Relaxed structures from a DFT study of these cases:
- an O vacancy with added F near the interface of SiO2 on the polar faces of 4H-SiC
- an O vacancy near the interface of SiO2 on the polar faces of 4H-SiC

They can include metastable forms and reference structures, such as a clean host or a free molecule. Learned potentials proposed many of the starting structures, and made any amorphous part.

A periodic cell (C91FH8O62Si120, charge -1), relaxed in r2SCAN:
282
Lattice="11.0972 0 0 -0.4268 11.089 0 -0.8096 0.6209 25.9901" pbc="T T T"
C 4.058 4.65 0.525
C 4.929 1.639 0.644
C 3.166 7.639 0.649
C 1.882 2.397 0.74
C 10 3.069 0.75
C 1.028 5.346 0.711
C 6.151 6.875 0.71
C 8.266 9.043 0.716
C 10.843 0.126 0.764
C 7.948 1.041 0.759
C 7.021 3.897 0.787
C 9.152 6.056 0.773
C 0.175 8.304 0.782
C 5.294 9.821 0.798
C 2.306 10.576 0.757
Si 3.615 2.914 1.226
Si 2.691 5.85 1.165
Si 0.621 3.687 1.264
Si 5.726 5.139 1.302
Si -0.176 6.531 1.309
Si 4.863 8.09 1.346
Si 1.882 8.826 1.337
Si 7.021 10.331 1.29
Si 1.452 0.689 1.372
Si 6.586 2.183 1.355
Si 8.735 4.322 1.381
Si 7.852 7.325 1.354
Si 9.984 9.506 1.373
Si 4.022 11.052 1.36
Si 9.633 1.39 1.486
C 6.584 2.159 3.244
C 3.613 2.908 3.16
C 0.611 3.62 3.218
C 5.725 5.123 3.206
C 2.773 5.863 3.153
C -0.248 6.587 3.235
C 7.867 7.33 3.238
C 4.875 8.083 3.231
C 1.894 8.816 3.23
C 7.025 10.321 3.205
C 4.025 11.045 3.244
C 1.461 0.682 3.256
C 9.596 1.402 3.325
C 8.729 4.361 3.258
C 9.993 9.534 3.257
Si 3.175 1.192 3.849
Si 5.299 3.399 3.84
Si 2.324 4.145 3.797
Si 7.436 5.601 3.848
Si 4.442 6.351 3.835
Si 1.478 7.069 3.821
Si 6.586 8.579 3.84
Si 6.16 0.438 3.862
Si 0.208 1.926 3.896
Si 8.293 2.643 3.883
Si 10.45 4.86 3.853
Si 9.584 7.805 3.867
Si 3.595 9.312 3.861
Si 0.611 10.038 3.87
Si 8.723 10.764 3.891
C 5.305 3.389 5.748
C 2.335 4.131 5.729
C 7.438 5.603 5.748
C 4.454 6.353 5.745
C 1.48 7.081 5.738
C 6.584 8.573 5.744
C 6.161 0.424 5.759
C 3.176 1.18 5.76
C 0.194 1.907 5.787
C 8.29 2.639 5.771
C 10.438 4.858 5.755
C 9.578 7.816 5.765
C 3.599 9.31 5.763
C 0.614 10.039 5.773
C 8.718 10.764 5.779
Si 1.472 0.678 6.394
Si 9.575 1.404 6.379
Si 6.578 2.146 6.375
Si 3.602 2.902 6.38
Si 0.632 3.638 6.368
Si 8.726 4.369 6.363
Si 5.726 5.119 6.362
Si 2.753 5.851 6.369
Si -0.224 6.584 6.359
Si 7.861 7.335 6.359
Si 4.879 8.074 6.373
Si 1.896 8.802 6.38
Si 10.003 9.538 6.391
Si 7.009 10.286 6.393
Si 4.027 11.033 6.387
C -0.221 6.587 8.247
C 7.856 7.338 8.243
C 1.471 0.677 8.294
C 9.571 1.398 8.26
C 6.574 2.133 8.265
C 3.605 2.892 8.289
C 0.636 3.634 8.258
C 8.725 4.363 8.251
C 5.721 5.117 8.252
C 2.751 5.848 8.281
C 4.88 8.072 8.275
C 1.898 8.802 8.281
C 10.004 9.541 8.285
C 7.008 10.286 8.292
C 4.026 11.027 8.292
Si 6.987 3.864 8.841
Si 9.156 6.119 8.828
Si 7.868 0.924 8.916
Si 4.874 1.658 8.939
Si 1.901 2.408 8.923
Si 10.033 3.113 8.851
Si 4.025 4.615 8.917
Si 1.045 5.352 8.908
Si 6.157 6.837 8.891
Si 3.18 7.571 8.916
Si 0.19 8.305 8.9
Si 8.29 9.051 8.904
Si 5.301 9.791 8.925
Si 2.322 10.528 8.916
Si -0.671 11.272 8.908
C 10.043 3.098 10.719
C 6.978 3.851 10.697
C 9.154 6.122 10.683
C 7.871 0.925 10.834
C 1.899 2.412 10.838
C 4.029 4.612 10.832
C 1.043 5.345 10.826
C 6.158 6.833 10.794
C 3.184 7.57 10.83
C 0.185 8.298 10.798
C 8.287 9.048 10.806
C 5.301 9.788 10.836
C 2.318 10.527 10.811
C -0.676 11.277 10.807
C 4.872 1.653 10.876
Si 8.725 4.357 11.112
Si 1.464 0.678 11.419
Si 5.763 5.095 11.397
Si -0.266 6.563 11.403
Si 7.874 7.302 11.396
Si 1.888 8.802 11.426
Si 10.005 9.545 11.404
Si 7.013 10.282 11.449
Si 9.579 1.428 11.46
Si 6.598 2.166 11.457
Si 3.592 2.903 11.506
Si 0.595 3.624 11.463
Si 2.755 5.846 11.461
Si 4.892 8.063 11.471
Si 4.012 11.001 11.487
C 8.73 4.338 12.839
C 1.467 0.676 13.281
C 5.806 5.079 13.282
C -0.294 6.533 13.31
C 7.892 7.271 13.297
C 1.869 8.796 13.306
C 10.007 9.558 13.279
C 7.012 10.278 13.343
C 9.575 1.451 13.448
C 6.611 2.175 13.396
C 0.555 3.624 13.424
C 2.773 5.858 13.373
C 4.909 8.054 13.42
C 4.009 10.98 13.415
C 3.572 2.918 13.478
Si 7.627 5.438 13.812
Si 8.346 2.878 13.896
Si 10.186 4.793 13.866
Si 4.544 6.297 13.936
Si 1.411 7.072 13.909
Si 9.587 7.814 13.859
Si 0.608 10.043 13.899
Si 8.72 10.775 13.948
Si 6.159 0.426 13.976
Si 3.152 1.144 13.983
Si 0.217 1.871 14.01
Si 5.338 3.41 13.973
Si 6.653 8.525 13.977
Si 3.547 9.215 14.046
Si 2.237 4.193 14.055
C 8.709 4.407 15.165
H 1.249 7.147 15.356
O 9.531 7.941 15.492
O 0.658 10.203 15.55
O 6.046 0.427 15.595
O 2.943 1.016 15.618
O 5.501 3.616 15.607
O 4.782 6.158 15.568
O 6.98 8.558 15.614
O 8.725 10.512 15.583
O 0.421 1.652 15.675
O 1.982 4.473 15.675
O 3.316 8.94 15.668
Si 8.479 8.999 16.149
Si 1.517 0.531 16.248
H 8.689 4.447 16.252
Si 5.177 4.906 16.532
H 10.378 1.726 17.088
Si 2.39 5.123 17.112
O 2.435 6.739 17.104
Si 3.069 8.236 17.125
Si 6.206 0.73 17.158
O 7.424 1.777 17.332
O 3.872 4.559 17.421
O 6.269 5.269 17.66
O 8.753 8.93 17.716
O 4.862 1.421 17.762
O 4.531 8.167 17.798
O 9.992 1.484 17.942
O 6.078 10.385 17.869
O 1.194 11.471 17.853
O 2.076 9.084 18.085
O 1.495 4.577 18.342
Si 8.595 2.117 18.397
O 8.733 3.737 18.543
Si 5.575 9.049 18.646
O 8.945 6.442 18.709
Si 8.384 7.95 18.947
O 6.771 8.037 19.042
Si 1.464 10.296 18.973
Si 4.54 2.193 19.157
O 2.98 2.592 19.288
Si 5.874 5.016 19.256
O 5.481 3.459 19.402
Si 8.697 5.042 19.507
Si 1.871 3.696 19.668
H 4.821 5.909 19.729
O 0.073 9.959 19.717
O 8.152 1.394 19.775
O 4.856 9.543 19.99
O 7.216 5.197 20.135
O 0.508 2.982 20.178
O 2.506 10.649 20.182
O 4.957 1.149 20.309
O 9.037 8.538 20.285
O 9.777 4.836 20.686
Si 4.058 10.747 20.693
O 2.412 4.638 20.898
Si 10.076 9.625 20.869
Si 8.658 1.116 21.283
Si -0.522 3.558 21.307
O 9.233 10.929 21.325
O 9.524 2.418 21.712
O 0.984 6.643 21.797
O -0.314 8.935 22.149
O 7.334 0.906 22.202
Si 1.623 5.208 22.212
O 4.521 10.646 22.24
O 0.412 4.138 22.509
F 7.6 6.331 22.83
Si 0.161 7.561 22.853
Si 5.603 11.539 23.078
O 10.033 6.671 23.406
O 2.497 5.487 23.539
O 5.187 1.614 23.772
Si 8.677 5.984 23.923
O 8.616 4.358 23.999
O 1.154 7.886 24.079
O 4.108 3.723 24.243
O 9.724 2.046 24.314
O 5.049 6.02 24.32
O 3.916 8.211 24.282
O 6.612 8.34 24.28
O 2.343 10.116 24.331
O 8.682 10.405 24.338
O -0.018 11.274 24.326
O 2.62 1.589 24.359
O 6.138 10.735 24.356
Si 3.66 5.192 24.643
Si 4.068 2.221 24.749
Si 5.297 7.542 24.836
Si 2.424 8.569 24.801
Si 7.283 9.728 24.864
Si 1.482 11.334 24.908
Si 9.616 11.652 24.895
Si 8.734 3.121 25.041
O 7.401 2.124 25.344
O 8.243 6.646 25.314
H 1.023 3.005 25.633
H 6.229 4.499 25.683
H -0.639 8.914 25.675
H 4.453 10.448 25.696

A periodic cell (C91FH8O62Si120, charge -1), relaxed in r2SCAN:
282
Lattice="11.0972 0 0 -0.4268 11.089 0 -0.8096 0.6209 25.9901" pbc="T T T"
C 9.561 5.662 0.33
O 8.587 6.676 0.286
C 4.119 4.627 0.541
C 4.957 1.643 0.635
C 1.942 2.335 0.749
C 1.186 5.236 0.702
C 6.045 6.922 0.726
C 3.148 7.633 0.655
C 8.205 9.16 0.738
C 10.874 0.049 0.762
C 7.971 1.074 0.767
C 10.116 2.926 0.778
C 7.084 3.927 0.758
C 0.153 8.232 0.763
C 5.286 9.84 0.81
C 2.315 10.545 0.764
Si 3.653 2.899 1.233
Si 2.783 5.818 1.187
Si -0.044 6.41 1.211
Si 6.613 2.214 1.341
Si 0.706 3.613 1.284
Si 8.857 4.204 1.285
Si 5.769 5.153 1.297
Si 7.68 7.5 1.329
Si 1.861 8.8 1.335
Si 6.994 10.403 1.309
Si 1.471 0.646 1.377
Si 4.806 8.121 1.364
Si 9.969 9.453 1.374
Si 4.023 11.06 1.362
Si 9.674 1.307 1.504
C 6.602 2.161 3.231
C 3.636 2.898 3.165
C 0.647 3.594 3.224
C 8.77 4.352 3.186
C 5.748 5.118 3.197
C 2.806 5.854 3.162
C -0.228 6.549 3.168
C 7.873 7.327 3.186
C 4.873 8.09 3.242
C 1.896 8.802 3.226
C 7.024 10.331 3.22
C 4.033 11.045 3.247
C 1.475 0.661 3.26
C 9.617 1.371 3.336
C 10 9.512 3.253
Si 5.321 3.396 3.836
Si 2.353 4.134 3.801
Si 10.477 4.838 3.825
Si 7.466 5.587 3.8
Si 4.467 6.349 3.839
Si 1.49 7.051 3.802
Si 9.604 7.776 3.822
Si 6.587 8.584 3.837
Si 6.167 0.444 3.867
Si 3.186 1.185 3.852
Si 0.227 1.904 3.9
Si 8.318 2.636 3.856
Si 3.596 9.312 3.866
Si 0.617 10.02 3.869
Si 8.731 10.744 3.899
C 5.322 3.384 5.742
C 2.354 4.122 5.728
C 10.456 4.845 5.733
C 7.462 5.593 5.713
C 4.474 6.347 5.744
C 1.491 7.069 5.723
C 9.594 7.796 5.733
C 6.599 8.564 5.736
C 6.171 0.422 5.761
C 3.188 1.174 5.761
C 0.21 1.895 5.787
C 8.308 2.634 5.75
C 3.608 9.306 5.765
C 0.624 10.027 5.77
C 8.73 10.75 5.781
Si 8.745 4.362 6.345
Si 5.748 5.113 6.349
Si -0.211 6.57 6.343
Si 7.88 7.321 6.339
Si 1.485 0.667 6.394
Si 9.589 1.396 6.37
Si 6.596 2.143 6.368
Si 3.619 2.895 6.378
Si 0.648 3.629 6.359
Si 2.769 5.844 6.362
Si 4.891 8.068 6.369
Si 1.906 8.791 6.375
Si 10.015 9.52 6.38
Si 7.021 10.279 6.39
Si 4.038 11.028 6.389
C 8.74 4.357 8.236
C 5.739 5.111 8.241
C -0.208 6.579 8.234
C 7.87 7.33 8.227
C 1.484 0.668 8.291
C 9.582 1.391 8.252
C 6.59 2.129 8.258
C 3.62 2.886 8.285
C 0.65 3.628 8.251
C 2.765 5.843 8.274
C 4.893 8.067 8.27
C 1.91 8.794 8.276
C 10.015 9.53 8.275
C 7.018 10.279 8.288
C 4.039 11.021 8.291
Si 10.046 3.107 8.842
Si 7.003 3.859 8.832
Si 9.169 6.112 8.817
Si 7.881 0.918 8.91
Si 4.889 1.653 8.936
Si 1.914 2.401 8.917
Si 4.041 4.61 8.909
Si 1.058 5.346 8.9
Si 6.172 6.832 8.882
Si 3.193 7.565 8.911
Si 0.202 8.296 8.892
Si 8.301 9.043 8.896
Si 5.313 9.785 8.922
Si 2.334 10.521 8.912
Si -0.66 11.263 8.899
C 10.054 3.094 10.711
C 6.99 3.848 10.69
C 9.165 6.117 10.673
C 7.882 0.921 10.828
C 1.911 2.407 10.832
C 4.042 4.608 10.826
C 1.055 5.341 10.819
C 6.17 6.829 10.787
C 3.195 7.566 10.825
C 0.196 8.293 10.791
C 8.298 9.043 10.798
C 5.312 9.784 10.833
C 2.329 10.522 10.807
C -0.665 11.271 10.799
C 4.884 1.65 10.872
Si 8.737 4.353 11.105
Si 1.474 0.673 11.413
Si 5.775 5.091 11.391
Si -0.255 6.559 11.396
Si 7.885 7.297 11.389
Si 1.898 8.797 11.421
Si 10.016 9.54 11.397
Si 7.023 10.278 11.445
Si 9.591 1.424 11.452
Si 6.61 2.163 11.452
Si 3.603 2.899 11.502
Si 0.607 3.62 11.456
Si 2.767 5.841 11.456
Si 4.903 8.059 11.466
Si 4.023 10.997 11.484
C 8.741 4.336 12.832
C 1.477 0.673 13.276
C 5.816 5.077 13.277
C -0.284 6.531 13.303
C 7.901 7.268 13.291
C 1.878 8.793 13.301
C 10.016 9.555 13.271
C 7.02 10.278 13.34
C 9.586 1.449 13.439
C 6.621 2.174 13.39
C 0.566 3.622 13.418
C 2.783 5.855 13.369
C 4.918 8.052 13.417
C 4.018 10.978 13.413
C 3.582 2.915 13.476
Si 7.637 5.435 13.806
Si 8.357 2.876 13.889
Si 10.197 4.79 13.859
Si 4.554 6.295 13.933
Si 1.42 7.069 13.903
Si 9.597 7.812 13.853
Si 0.616 10.041 13.895
Si 8.73 10.774 13.939
Si 6.167 0.428 13.976
Si 3.16 1.141 13.982
Si 0.226 1.869 14.003
Si 5.349 3.409 13.971
Si 6.662 8.524 13.973
Si 3.554 9.213 14.043
Si 2.246 4.191 14.054
C 8.72 4.405 15.158
H 1.257 7.143 15.35
O 9.539 7.942 15.487
O 0.661 10.202 15.545
O 6.043 0.447 15.594
O 2.947 1.012 15.617
O 5.513 3.619 15.605
O 4.792 6.157 15.565
O 6.989 8.56 15.609
O 8.736 10.515 15.574
O 0.427 1.651 15.669
O 1.988 4.474 15.674
O 3.317 8.943 15.664
Si 8.489 9.003 16.141
Si 1.519 0.529 16.247
H 8.7 4.446 16.245
Si 5.185 4.907 16.533
H 10.382 1.763 17.076
Si 2.397 5.125 17.112
O 2.444 6.741 17.099
Si 3.065 8.243 17.123
Si 6.2 0.758 17.158
O 7.425 1.799 17.327
O 3.877 4.557 17.418
O 6.272 5.276 17.665
O 8.762 8.944 17.708
O 4.861 1.459 17.765
O 4.525 8.187 17.799
O 9.998 1.526 17.932
O 6.067 10.411 17.867
O 1.189 11.47 17.854
O 2.064 9.084 18.083
O 1.5 4.592 18.347
Si 8.595 2.142 18.393
O 8.72 3.761 18.558
Si 5.572 9.07 18.641
O 8.949 6.464 18.713
Si 8.383 7.971 18.941
O 6.769 8.054 19.022
Si 1.46 10.296 18.977
Si 4.541 2.22 19.17
O 2.987 2.634 19.328
Si 5.878 5.037 19.263
O 5.494 3.479 19.422
Si 8.698 5.069 19.519
Si 1.863 3.733 19.693
H 4.818 5.927 19.725
O 0.078 9.96 19.741
O 8.159 1.401 19.762
O 4.865 9.556 19.995
O 7.216 5.239 20.15
O 0.504 3.01 20.196
O 2.512 10.655 20.176
O 4.957 1.161 20.308
O 9.015 8.57 20.282
O 9.781 4.867 20.694
Si 4.061 10.758 20.693
O 2.373 4.702 20.918
Si 10.062 9.642 20.881
Si 8.654 1.139 21.276
Si -0.534 3.583 21.324
O 9.237 10.959 21.331
O 9.498 2.452 21.709
O 0.873 6.644 21.872
O 7.324 0.93 22.183
O -0.373 8.942 22.178
O 4.521 10.663 22.241
Si 1.583 5.234 22.252
O 0.401 4.134 22.539
Si 0.108 7.601 22.933
Si 5.6 11.571 23.069
O 2.469 5.528 23.569
O 10.001 6.791 23.643
O 5.18 1.653 23.748
F 7.567 6.258 23.75
O 8.941 4.301 24.103
O 1.146 7.962 24.098
O 4.055 3.732 24.22
O 9.772 1.91 24.279
O 5.031 6.025 24.349
O 3.891 8.186 24.25
O 6.54 8.404 24.285
O 0.016 11.151 24.333
O 2.606 1.588 24.371
O 2.429 10.139 24.359
O 8.693 10.31 24.351
O 6.153 10.809 24.359
Si 8.934 5.895 24.453
Si 4.057 2.233 24.738
Si 3.646 5.201 24.655
Si 5.268 7.555 24.844
Si 2.438 8.585 24.812
Si 7.246 9.755 24.881
Si 1.506 11.315 24.918
Si 9.651 11.536 24.896
Si 8.867 3.008 25.065
O 7.464 2.111 25.35
H 1.067 2.962 25.643
H 6.251 4.518 25.652
H -0.641 8.897 25.657
H 4.455 10.465 25.708

A periodic cell (C91FH8O62Si120, net moment 1 μB), relaxed in r2SCAN:
282
Lattice="11.0972 0 0 -0.4268 11.089 0 -0.8096 0.6209 25.9901" pbc="T T T"
C 9.572 5.656 0.318
O 8.667 6.738 0.277
C 4.121 4.629 0.531
C 4.956 1.644 0.63
C 3.16 7.641 0.65
C 1.942 2.335 0.74
C 7.083 3.925 0.747
C 6.063 6.918 0.712
C 8.203 9.171 0.731
C 10.873 0.056 0.755
C 7.967 1.077 0.763
C 10.105 2.933 0.766
C 0.154 8.242 0.763
C 5.288 9.845 0.8
C 2.318 10.544 0.755
C 1.191 5.25 0.888
Si 3.659 2.895 1.234
Si 2.863 5.853 1.207
Si 6.61 2.213 1.342
Si 0.681 3.541 1.327
Si 8.844 4.209 1.287
Si 5.78 5.154 1.292
Si -0.099 6.46 1.262
Si 7.692 7.509 1.319
Si 1.867 8.807 1.337
Si 6.993 10.408 1.308
Si 1.471 0.636 1.373
Si 4.827 8.129 1.358
Si 9.963 9.467 1.373
Si 4.024 11.061 1.36
Si 9.668 1.305 1.501
C 6.601 2.163 3.227
C 3.636 2.898 3.159
C 0.647 3.597 3.23
C 8.767 4.353 3.182
C 5.748 5.118 3.187
C 2.797 5.852 3.156
C -0.235 6.549 3.177
C 7.874 7.328 3.176
C 4.875 8.09 3.233
C 1.896 8.804 3.222
C 9.999 9.516 3.249
C 7.023 10.333 3.215
C 4.032 11.045 3.241
C 1.475 0.662 3.253
C 9.616 1.375 3.33
Si 5.322 3.396 3.838
Si 2.359 4.127 3.812
Si 10.465 4.836 3.838
Si 7.463 5.59 3.802
Si 4.476 6.353 3.839
Si 1.49 7.062 3.811
Si 9.591 7.788 3.832
Si 6.588 8.587 3.837
Si 6.165 0.444 3.869
Si 3.187 1.183 3.855
Si 0.223 1.893 3.907
Si 8.314 2.635 3.859
Si 3.598 9.315 3.867
Si 0.616 10.023 3.872
Si 8.727 10.746 3.901
C 8.306 2.635 5.747
C 5.32 3.384 5.738
C 2.352 4.123 5.725
C 10.454 4.846 5.731
C 7.459 5.594 5.709
C 4.469 6.346 5.735
C 1.49 7.069 5.719
C 9.592 7.797 5.731
C 6.598 8.565 5.731
C 6.17 0.423 5.758
C 3.187 1.174 5.757
C 0.209 1.897 5.784
C 3.607 9.306 5.76
C 0.624 10.029 5.766
C 8.729 10.752 5.778
Si 8.741 4.362 6.35
Si -0.213 6.572 6.349
Si 7.877 7.322 6.343
Si 1.485 0.668 6.398
Si 9.586 1.397 6.375
Si 6.594 2.143 6.372
Si 3.62 2.894 6.383
Si 0.647 3.629 6.366
Si 5.746 5.113 6.351
Si 2.767 5.844 6.368
Si 4.89 8.07 6.371
Si 1.906 8.794 6.379
Si 10.014 9.523 6.385
Si 7.019 10.28 6.393
Si 4.038 11.029 6.393
C 0.649 3.629 8.249
C 8.738 4.358 8.233
C 5.738 5.113 8.237
C -0.209 6.579 8.232
C 7.869 7.33 8.224
C 1.482 0.669 8.288
C 9.581 1.392 8.25
C 6.589 2.129 8.256
C 3.619 2.886 8.283
C 2.764 5.843 8.271
C 4.892 8.067 8.266
C 1.909 8.794 8.272
C 10.014 9.53 8.272
C 7.017 10.28 8.285
C 4.037 11.022 8.289
Si 10.044 3.107 8.845
Si 7.001 3.859 8.834
Si 9.168 6.112 8.82
Si 7.879 0.918 8.914
Si 4.888 1.653 8.939
Si 1.914 2.401 8.922
Si 4.04 4.61 8.913
Si 1.057 5.346 8.904
Si 6.171 6.832 8.885
Si 3.192 7.566 8.914
Si 0.201 8.297 8.896
Si 8.3 9.044 8.899
Si 5.312 9.786 8.925
Si 2.334 10.521 8.915
Si -0.661 11.264 8.903
C 10.054 3.094 10.709
C 6.989 3.848 10.687
C 9.165 6.117 10.672
C 7.881 0.921 10.826
C 1.91 2.407 10.831
C 4.041 4.608 10.824
C 1.054 5.341 10.818
C 6.169 6.829 10.785
C 3.195 7.566 10.823
C 0.195 8.293 10.789
C 8.297 9.043 10.796
C 5.311 9.784 10.831
C 2.328 10.522 10.805
C -0.666 11.272 10.798
C 4.883 1.65 10.87
Si 8.736 4.353 11.107
Si 1.474 0.673 11.415
Si 5.774 5.091 11.393
Si -0.255 6.559 11.399
Si 7.884 7.297 11.392
Si 1.898 8.797 11.423
Si 10.015 9.54 11.399
Si 7.022 10.278 11.447
Si 9.59 1.424 11.455
Si 6.609 2.163 11.455
Si 3.603 2.899 11.505
Si 0.606 3.62 11.46
Si 2.766 5.841 11.459
Si 4.903 8.059 11.469
Si 4.022 10.997 11.486
C 8.74 4.336 12.832
C 1.476 0.673 13.275
C 5.816 5.077 13.276
C -0.285 6.53 13.302
C 7.901 7.268 13.29
C 1.877 8.792 13.3
C 10.016 9.555 13.27
C 7.02 10.278 13.338
C 9.585 1.449 13.438
C 6.621 2.174 13.389
C 0.566 3.622 13.418
C 2.783 5.854 13.368
C 4.919 8.051 13.416
C 4.017 10.977 13.411
C 3.582 2.915 13.475
Si 7.637 5.435 13.807
Si 8.356 2.876 13.891
Si 10.196 4.79 13.861
Si 4.555 6.294 13.934
Si 1.42 7.069 13.905
Si 9.597 7.812 13.855
Si 0.616 10.04 13.896
Si 8.729 10.774 13.94
Si 6.167 0.427 13.976
Si 3.16 1.14 13.983
Si 0.226 1.868 14.005
Si 5.349 3.409 13.972
Si 6.663 8.524 13.975
Si 3.554 9.212 14.044
Si 2.246 4.191 14.055
C 8.72 4.404 15.159
H 1.256 7.142 15.351
O 9.54 7.942 15.487
O 0.661 10.2 15.545
O 6.042 0.444 15.593
O 2.947 1.01 15.618
O 5.514 3.618 15.604
O 4.793 6.156 15.565
O 6.991 8.561 15.609
O 8.736 10.516 15.574
O 0.427 1.65 15.668
O 1.989 4.472 15.675
O 3.317 8.941 15.664
Si 8.491 9.004 16.143
Si 1.518 0.527 16.248
H 8.699 4.446 16.245
Si 5.187 4.905 16.533
H 10.386 1.758 17.076
Si 2.399 5.124 17.112
O 2.445 6.739 17.098
Si 3.068 8.24 17.123
Si 6.202 0.755 17.157
O 7.426 1.797 17.323
O 3.88 4.555 17.42
O 6.276 5.273 17.664
O 8.766 8.946 17.71
O 4.863 1.455 17.768
O 4.529 8.183 17.797
O 10.001 1.521 17.932
O 6.07 10.408 17.867
O 1.186 11.467 17.855
O 2.068 9.081 18.084
Si 8.597 2.139 18.386
O 1.505 4.592 18.352
O 8.725 3.757 18.557
Si 5.577 9.066 18.638
O 8.954 6.462 18.709
Si 8.386 7.968 18.938
O 6.774 8.051 19.024
Si 1.462 10.293 18.976
Si 4.549 2.218 19.171
O 2.994 2.63 19.335
Si 5.882 5.035 19.262
O 5.499 3.477 19.426
Si 8.7 5.067 19.512
Si 1.87 3.727 19.69
H 4.821 5.924 19.727
O 8.161 1.398 19.758
O 0.087 9.951 19.753
O 4.869 9.55 19.994
O 7.221 5.238 20.149
O 0.511 3.006 20.2
O 2.514 10.655 20.176
O 4.965 1.159 20.312
O 9.02 8.559 20.286
O 9.782 4.865 20.694
Si 4.064 10.755 20.685
O 2.376 4.696 20.925
Si 10.062 9.636 20.88
Si 8.657 1.134 21.267
Si -0.536 3.578 21.315
O 9.238 10.953 21.335
O 9.501 2.447 21.71
O 0.882 6.647 21.88
O 7.33 0.929 22.184
Si 1.578 5.226 22.247
O -0.384 8.937 22.194
O 4.519 10.657 22.239
O 0.39 4.137 22.542
Si 0.106 7.597 22.933
Si 5.6 11.569 23.052
O 2.445 5.515 23.589
O 5.182 1.65 23.744
F 7.551 6.279 23.722
O 10.02 6.763 23.666
O 8.901 4.298 24.095
O 1.128 7.938 24.132
O 4.065 3.732 24.22
O 3.886 8.182 24.241
O 9.773 1.917 24.277
O 5.033 6.027 24.336
O 6.542 8.408 24.283
O 2.419 10.134 24.344
O 8.695 10.312 24.348
O 0.014 11.153 24.328
O 2.605 1.591 24.37
Si 8.903 5.891 24.424
O 6.149 10.813 24.355
Si 3.652 5.201 24.637
Si 4.061 2.23 24.728
Si 5.268 7.559 24.827
Si 2.436 8.585 24.799
Si 7.243 9.765 24.872
Si 1.505 11.316 24.906
Si 9.65 11.539 24.885
Si 8.85 3.002 25.05
O 7.454 2.113 25.348
H 1.063 2.957 25.634
H 6.249 4.511 25.642
H -0.649 8.894 25.658
H 4.461 10.472 25.698
